| Formula | Space group | Case | Method | Remark | Result |
|---|---|---|---|---|---|
| cesium magnesium lead telluride Cs2MgPbTe4 | I-42m | - | rMS-RPBEl | - | heat of formation -0.73 eV/atom |
| FePb2 | Fmmm | - | GGA-PBEsol | - | heat of formation 0.30 eV/atom |
| InGaSTe | Pm | (001)-plane biaxial strain: +2%, cell clamped out of plane | DFT-LDA | - | calculated minimum direct band gap 1.126 eV |
| LiSbTe2 | R-3m | - | r²SCAN | - | heat of formation -0.50 eV/atom |
| LaYInGa intermetallic | P4mm | - | MACE-MPA-0 (machine-learned potential) | without LO-TO splitting | maximum zone-center phonon frequency (no LO-TO splitting) 127 cm⁻¹ |
| Zn3TeS2 | I212121 | +1% (001) biaxial strain | GGA-PBEsol | - | V/N 19.9 Å^3/atom |
| Ta4TiW5 | P4/mmm | - | GGA-PBEsol | - | heat of formation -0.06 eV/atom |
| ScTiN | P-6m2 | - | GGA-PBEsol | - | heat of formation -1.27 eV/atom |